1. Ba2NiCu3Si2 (P3m1): PBEsol+DMFT calculated band gap 0.00 eV
2. UCd2O5 (C2/c), +3% biaxial strain in the (001) plane: HISS+SOC calculated band gap 4.40 eV
3. HfNi3Si4 (Pm), -4.5% biaxial strain in the (010) plane: PBEsol calculated band gap 0.00 eV
4. distorted-rutile niobium dioxide (I41/a): CAM-B3LYP calculated band gap 4.45 eV; vs measured: band gap = 0.88 eV